crystal; space group; functional; mean distance from Hf to its 16 nearest neighbours [Å]
HfScCo₄Si₄; #65; DFT-PBEsol; 2.942